DFT results

crystal & space group & theory & result \\
\hline
Mg3SbN & Pm-3m, cubic & r²SCAN & elastic shear modulus 68 GPa; E-modulus 162 GPa \\
(107) ReRh2Pt2 surface & I4/mmm, tetragonal & r²SCAN & surface energy 2.28 J/m2 \\
LiCa2Ge2 & C2/m & r²SCAN & elastic shear modulus 31 GPa; E-modulus 76 GPa \\
Th2AlSi2 & P4/mbm & r²SCAN & formation energy from the elements -0.60 eV atom⁻¹ \\